Simulation summary

## ZrRu(110)/cubic ZnS(110) Schottky contact
r2SCAN+rVV10 with HSE06 band edges results
remark: this method failed a lab check: a barrier's change between two metals on one substrate
n-type Schottky barrier height: 0.545 eV
p-type Schottky barrier height: 2.86 eV